Calculated properties

When a (0001)-oriented BaAl2Sb2O7 surface (R32) (outermost layer half a plane of Ba, subsurface 3 O, from the bulk band edges) is calculated with r²SCAN, the ionization potential is 4.93 eV.

When a (0 1 0)-oriented Sr3Pt2O6 surface (C2/c) (outermost layer half a plane of Pt, subsurface PtO4, from the bulk band edges) is calculated with HSE, the electron affinity is 2.74 eV.